{"formula": "SrPt2Sn2", "sg": "P21/m", "xc": "r²SCAN", "ΔEf [eV atom⁻¹]": -0.86}
{"formula": "potassium chromium sulfide K2Cr3S6", "sg": "C2/m", "xc": "r²SCAN", "ΔEf [eV atom⁻¹]": -1.16}
{"formula": "Sc2CoPdGa4 intermetallic", "sg": "Amm2", "xc": "r²SCAN", "ΔEf [eV atom⁻¹]": -0.64}
{"formula": "praseodymium rhodium germanide PrRh2Ge2", "sg": "I4/mmm", "xc": "r²SCAN", "ΔEf [eV atom⁻¹]": -0.95}
{"formula": "Sr3Pd2Cu2Ge4", "sg": "Immm", "xc": "r²SCAN", "ΔEf [eV atom⁻¹]": -0.60}
{"formula": "lead bismuth oxide PbBi6O12", "sg": "R-3", "xc": "r²SCAN", "ΔEf [eV atom⁻¹]": -1.10}
{"formula": "Ti6Ca2O11N2", "sg": "Cm", "xc": "r²SCAN", "ΔEf [eV atom⁻¹]": -3.04}
{"formula": "rubidium mercury bromide RbHg2Br4", "sg": "P1", "xc": "r2SCAN+rVV10", "ΔEf [eV atom⁻¹]": -0.90}
{"formula": "calcium gallium tin oxide CaGa2SnO6", "sg": "R3", "xc": "r²SCAN", "ΔEf [eV atom⁻¹]": -2.23}
{"formula": "Y5Zn2 intermetallic", "sg": "C2/c", "xc": "r²SCAN", "ΔEf [eV atom⁻¹]": -0.18}
{"formula": "SrZnNi2F8", "sg": "Cmmm", "xc": "r2SCAN+U", "ΔEf [eV atom⁻¹]": -2.78}
{"formula": "Nb2CoAu intermetallic", "sg": "P4/mmm", "xc": "r²SCAN", "ΔEf [eV atom⁻¹]": -0.13}
{"formula": "lithium technetium oxide Li5TcO5", "sg": "C2/m", "xc": "r²SCAN", "ΔEf [eV atom⁻¹]": -2.00}
{"formula": "cesium protactinium molybdenum oxide Cs2PaMo3O12", "sg": "R-3m", "xc": "r²SCAN", "ΔEf [eV atom⁻¹]": -2.48}
{"formula": "YMg5Sn6", "sg": "C2/m", "xc": "r²SCAN", "ΔEf [eV atom⁻¹]": -0.18}
{"formula": "La3Pt8Cu", "sg": "R3m", "xc": "r²SCAN", "ΔEf [eV atom⁻¹]": -0.96}
{"formula": "Ca2Ni3Cu4 intermetallic", "sg": "Fmmm", "xc": "r²SCAN", "ΔEf [eV atom⁻¹]": -0.07}
{"formula": "Y4Si2O7S3", "sg": "I4_1/amd", "xc": "r²SCAN", "ΔEf [eV atom⁻¹]": -3.17}
{"formula": "YbCo2Ge2", "sg": "I4/mmm", "xc": "r²SCAN", "ΔEf [eV atom⁻¹]": -0.47}
{"formula": "palladium gold telluride Pd8Au2Te", "sg": "Immm", "xc": "r²SCAN", "ΔEf [eV atom⁻¹]": -0.11}
{"formula": "Ni12SiSb3", "sg": "P4/mmm", "xc": "r²SCAN", "ΔEf [eV atom⁻¹]": -0.16}
{"formula": "Mg2Pd3Al9 intermetallic", "sg": "C2/c", "xc": "r²SCAN", "ΔEf [eV atom⁻¹]": -0.45}
{"formula": "scandium selenide Sc3Se2", "sg": "R-3m", "xc": "r²SCAN", "ΔEf [eV atom⁻¹]": -1.43}
{"formula": "TlNpTiCl6", "sg": "P-31c", "xc": "r2SCAN+U", "ΔEf [eV atom⁻¹]": -1.94}
{"formula": "Ca4Au10In3 intermetallic", "sg": "Cmce", "xc": "r²SCAN", "ΔEf [eV atom⁻¹]": -0.67}
{"formula": "C9H4BrN3S2", "sg": "P2_1/c", "xc": "r2SCAN+rVV10", "ΔEf [eV atom⁻¹]": 0.14}
{"formula": "PuK2Br4Cl2", "sg": "C2/m", "xc": "r2SCAN+U", "ΔEf [eV atom⁻¹]": -1.93}
{"formula": "radium manganese osmium oxide RaMnOsO6", "sg": "C2", "xc": "r2SCAN+U", "ΔEf [eV atom⁻¹]": -1.93}
{"formula": "Nb4SiSe8", "sg": "R3m", "xc": "r²SCAN", "ΔEf [eV atom⁻¹]": -0.89}
{"formula": "barium silicide Ba2Si3", "sg": "Cmcm", "xc": "r²SCAN", "ΔEf [eV atom⁻¹]": -0.47}
{"formula": "LaZn2GaGe", "sg": "Imm2", "xc": "r²SCAN", "ΔEf [eV atom⁻¹]": -0.53}
{"formula": "SrYPd4In2 intermetallic", "sg": "P-6m2", "xc": "r²SCAN", "ΔEf [eV atom⁻¹]": -0.78}